Simulation summary

Hf<sub>0.5</sub>Zr<sub>0.5</sub>O<sub>2</sub> (polar orthorhombic Pca2₁) doped with Ba on 3.12% of the cation sublattice and charge-balanced by vacancies on 1.56% of O sites, Zr<sub>16</sub>Hf<sub>15</sub>BaO<sub>63</sub> SQS (one configuration), (111) film strained biaxially by 0%, collective polarization reversal with role reversal of polar and spacer layers by LDA (remark: not checked against measurements) → polarization switching barrier 62.8 meV per formula unit, end-point energy difference of the switching path (final minus initial) at fixed dopant arrangement 30.6 meV per formula unit, P<sub>s</sub> along c (ΔP/2) 52.0 μC cm⁻²
SiH<sub>3</sub> on Si-terminated CoSi<sub>2</sub>(111) with 1.3 iPr-amd nm⁻² preadsorbed, 1.49 nm² cell, iPr-amd: N,N'-diisopropylacetamidinate by r2SCAN+rVV10//rev-vdW-DF2 (remark: the same calculation in rev-vdW-DF2 missed its lab check on clean surfaces; the clean surface's cell may differ in width) → change in adsorbate binding energy from the clean surface (positive = weakened, negative = strengthened) 0.08 eV
m-HfO<sub>2</sub>, Zr–Ba defect pair (Zr<sub>Hf</sub>–Ba<sub>Hf</sub>), charge -2, atom: Ba with 7 O at 2.36 to 2.61 Å, part of the defect by r²SCAN → Ba Bader charge q (ground state) 1.56 e
a-In-Zn-O (cation ratio In:Zn = 1:2), O atom (bonded to 1 In and 4 Zn; 3.49 Å from the defect) at interstitial H (charge +1; as a hydroxyl; nearest metals Zn at 2.3 Å, Zn at 2.4 Å, Zn at 2.6 Å, Zn at 2.6 Å and Zn at 2.6 Å) by r²SCAN (remark: not checked against measurements; a learned potential made the glass; without the cell's charged background, about 0.2 eV higher per unit of positive charge; with the core hole its sign may differ) → initial-state O 1s core-level binding energy shift relative to the O average in the defect-free film 0.17 eV, O 1s binding energy shift without final-state effects, relative to the same atom in the absence of the defect 0.19 eV
amorphous In-Zn oxide (In:Zn = 2:1), Zn atom (neighbours O at 1.93, 1.95 and 2.05 Å; H at 1.72 Å; nearest metal Zn at 2.81 Å; 1.72 Å from the defect) at an O vacancy with one H 3.3 Å away (charge 0; as H on metal; the missing O was bonded to 1 In and 2 Zn; the metals nearest to the vacant site are In at 2.0 Å, In at 2.0 Å, In at 2.6 Å, In at 2.7 Å and In at 3.8 Å) by r²SCAN (remark: not checked against measurements; a learned potential made the glass; it may ionize in a larger cell; the isotropic part lacks core polarization; this form is never the stable one in HSE06) → a<sub>iso</sub>(⁶⁷Zn) 22.0 MHz, smallest-magnitude principal component of the zinc-67 hyperfine interaction 18.7 MHz, intermediate-magnitude principal component of the zinc-67 hyperfine interaction 20.4 MHz, principal value of A(⁶⁷Zn) with the largest magnitude 26.8 MHz
aqueous conversion of [Ce(CH3O3S)(H2O)8]²⁺ (tricapped trigonal prismatic, doublet, ligand bound by 1 sulfuryl O) to [Ce(CH3O3S)(H2O)7]²⁺ (square antiprismatic, doublet, ligand bound by 1 sulfuryl O), balanced by liquid water; ligand, in any protonation state: methanesulfonate by PBE0-D3(BJ)/SMD//B3LYP-D4 with no outer waters (remark: not checked against measurements) → standard Gibbs free energy change at 25 °C -7.4 kJ/mol
α-Al2O3 [R-3c], Be on Al's site, net spin 3 μB at charge +2 and 2 μB at charge +1 by r²SCAN (remark: the spin is unsure; one charge would lose its carrier to a band; from an extrapolated curve; such values missed their lab check) → reorganisation energy λ for q = +2, starting at the q = +1 equilibrium geometry 0.60 eV, mean number of phonons emitted (Huang–Rhys factor) on relaxing in charge state +2 from the charge +1 geometry 8.2
HfZrO<sub>4</sub> [Pc, monoclinic], H–Al defect pair (H<sub>i</sub>–Al<sub>Hf</sub>), polar orthorhombic phase, alternating Hf/Zr (001) layers, charge state +1, S = 1/2, approximately C1 symmetry by HSE (remark: a lower, rearranged state exists) → net unpaired spin on all aluminum atoms combined -0.01 electrons, net unpaired spin on all hydrogen atoms combined 0.00 electrons, net unpaired spin on all hafnium atoms combined -0.02 electrons, net unpaired spin on all oxygen atoms combined 1.03 electrons, net unpaired spin on all zirconium atoms combined -0.01 electrons
bare Ta(110) slab, O atom (bonded to C, and to 3 Ta of the surface; one of 4 alike) of intact adsorbed Mo(CO)6, areal coverage of 0.81 per square nanometer by PBEsol ΔSCF on r2SCAN+rVV10 geometries (remark: its lab check passed, but had no case like this) → E<sub>B</sub>(O 1s) (E<sub>F</sub> = 0, calibrated to one experimental line) 532.40 eV
gaseous SiF2(OtBu), name: (tert-butoxo)difluorosilicon by binary-encounter-Bethe (BEB) theory on G0W0 levels//ωB97X-D3(BJ) (remark: not checked against measurements) → position of the maximum in the electron ionisation cross-section 86 eV
(110) ZnF<sub>2</sub> surface, ligand transfer F* + SiBr4 → Br* + SiFBr3, which hands Br to a top Zn atom (originally bonded to 5 F), 1.65 nm² slab cell by transition-state theory on ωB97M-V//r2SCAN+rVV10 (remark: r2SCAN+rVV10 missed its lab check on barriers) → log10 of the reaction rate per free site (s⁻¹) from the gas at 1 Torr and 150 °C 2.2, log10 of the reaction rate per free site (s⁻¹) from the gas at 1 Torr and 250 °C 1.8, log10 of the reaction rate per free site (s⁻¹) from the gas at 1 Torr and 350 °C 1.6, log10 k (k in s⁻¹) at 150 °C, starting from the adsorbed state 4.8, log10 k (k in s⁻¹) at 250 °C, starting from the adsorbed state 6.2, log10 k (k in s⁻¹) at 350 °C, starting from the adsorbed state 7.2
a-In-Ga-O (cation ratio In:Ga = 2:1), Ga atom (bonded to 4 O; 3.93 Å from the defect) at an O vacancy (charge +2; the missing O was bonded to 3 In and 1 Ga; nearest metals Ga at 1.8 Å, In at 2.1 Å, In at 2.1 Å, In at 2.6 Å and Ga at 3.8 Å) by r²SCAN (remark: such values missed their lab check; a learned potential made the glass; includes a lasting rearrangement of the glass) → quadrupole interaction constant C_Q of the ⁷¹Ga nucleus 27.1 MHz, η (EFG) 0.61
gaseous Ru(CNMe), name: (methyl isocyanide)ruthenium by binary-encounter-Bethe (BEB) theory on G0W0 levels//ωB97X-D3(BJ) (remark: not checked against measurements) → Maxwellian electron-impact ionization rate coefficient at T<sub>e</sub> = 2 eV 3e-15 m³/s, Maxwellian electron-impact ionization rate coefficient at T<sub>e</sub> = 3 eV 1.3e-14 m³/s, Maxwellian electron-impact ionization rate coefficient at T<sub>e</sub> = 5 eV 4.8e-14 m³/s, Maxwellian electron-impact ionization rate coefficient at T<sub>e</sub> = 10 eV 1.7e-13 m³/s
5-atom Pd nanocluster on W(110) with O occupying threefold hollows in a (2×1) superstructure at 50% of a monolayer, lowest-energy structure lying parallel to the surface by r2SCAN+rVV10 (remark: the flat form isn't level) → shortest Pd-Pd internuclear distance in the cluster 2.74 Å, shortest adsorbate–O(surface) distance 2.10 Å, Q<sub>Bader</sub> of the cluster -1.07 e, net spin magnetisation of the cluster by Hirshfeld partitioning 0.0 μB, energy to detach the cluster from the support with its shape held frozen (positive if bound) 14.27 eV
the reaction CHNH2* → CHNH* + H* on Al/Cu-terminated θ-CuAl2(101) by rev-vdW-DF2 (remark: this method missed its lab check) → E<sub>a</sub> from the adsorbed reactant 1.02 eV
TaAl<sub>3</sub> [I4/mmm, tetragonal], D0_22, constant P = 4 GPa, tension ∥ [001], other stress components relaxed, stress and strain relative to the hydrostatically compressed cell by r²SCAN (remark: past the first instability in r2SCAN) → transverse strain ε<sub>⊥</sub> orthogonal to [100] and the load under an applied tensile strain of 32.5% -2.4 %
N adatom on Ir(111) at an initial EtCp coverage of 1.9 nm⁻², slab cell with a surface area of 1.61 nm² by rev-vdW-DF2 (remark: this method missed its lab check on clean surfaces) → ΔE<sub>form</sub> (ref. NH<sub>3</sub>(g) and H<sub>2</sub>(g)) 0.61 eV
interfacial W in the Rh(111)/N-TaN(0001) coincidence interface (N-terminated TaN, WC structure type), one impurity atom per 1.00 nm², near-coincidence match of 16:13 surface cells, in-plane rotation 13.9°, misfit accommodated by straining TaN 1.5% and 1.5% by r²SCAN (remark: this method missed its lab check; an idealized interface, with no sites tried inside the TaN; the host has moments that may be an artifact; may not be fully relaxed; the fracture surfaces are metastable) → Rice-Wang strengthening energy per solute atom (positive = strengthening, negative = embrittling), solute remaining on the Rh surface -0.01 eV, ΔW<sub>sep</sub> (solute on the Rh fracture surface) 0.00 J m⁻²
rhombohedral Bi<sub>2</sub>Se<sub>3</sub>, K at an interstitial site, μ<sub>i</sub> = μ<sub>i</sub>(pure element) for every species by r2SCAN+rVV10 with HSE06 band edges (remark: a lower state may be missing; not converged with the cell's size; not checked against measurements) → E<sub>form</sub> (E<sub>F</sub> at midgap) -1.21 eV, equilibrium charge state for a mid-gap Fermi level 1 e
diamond (C), Sn–Mg defect pair (Sn<sub>C</sub>–Mg<sub>C</sub>), charge +1, spin 1/2, about Cs symmetry, nucleus: C with 4 C at 1.53 to 1.54 Å, 2.37 Å from the atom with the most spin, mean of 2 alike by r2SCAN on HSE06 geometries (remark: in a test radical the isotropic part was over 25% off the all-electron value) → isotropic HFCC for ¹³C 9.35 MHz, ¹³C anisotropic hyperfine parameter b (A∥ = a + 2b) 2.35 MHz
the reaction Si3H8* → SiH3SiHSiH3* + H* on Ru/Si-terminated CsCl-type RuSi(110) precovered with 6.2 CO per nm², 0.97 nm² cell by r2SCAN+rVV10//rev-vdW-DF2 (remark: the same calculation in rev-vdW-DF2 missed its lab check on clean surfaces' barriers; an adsorbed state may be short-lived; the barrier may be too high, as the path starts above the reactants' lowest state) → transition-state energy relative to the separately adsorbed products 1.10 eV
dissociation step *Hf(NH)I<sub>4</sub> → *HfI<sub>4</sub> + *NH on the (100) facet of HfN terminated by both Hf and N by optB88-vdW//rev-vdW-DF2 (remark: the same calculation in rev-vdW-DF2 missed its lab check; the saddle has no imaginary mode on a rigid slab) → E<sub>a</sub> from the adsorbed reactant 1.95 eV
the reaction RhCl(CO)2* → RhCl(CO)* + CO* on Rh(211) precovered with 7.5 NH per nm², 1.07 nm² cell by harmonic transition-state theory on optB88-vdW//rev-vdW-DF2 (remark: the same calculation in rev-vdW-DF2 missed its lab check on clean surfaces' barriers; the layer rearranges into a higher form than its reference, and a lower one may exist; an adsorbed state may be short-lived; may be too fast, as any rise to the separated fragments isn't counted) → log10 of the forward rate constant in s⁻¹ at 200 °C 10.8, log10 of the forward rate constant in s⁻¹ at 300 °C 11.2, log10 of the forward rate constant in s⁻¹ at 400 °C 11.5
(0001) surface of β-Si<sub>3</sub>N<sub>4</sub> with OH and NH coverages of 6.0 and 6.0 nm⁻², Zn atom (in C2H5Zn; bonded to C, and to O of the surface) of the adsorbed product of the step O-H* + ZnEt2 → O-ZnEt* + C2H6, areal coverage of 0.67 per square nanometer by r2SCAN+rVV10 (remark: the surface is metastable, as it has a lower form; the product may have lower forms) → r(Zn-C) 1.90 Å, r(Zn_ads–O_surf) 1.79 Å, vertical offset Δz from the highest non-H atom of the pre-adsorption surface 1.2 Å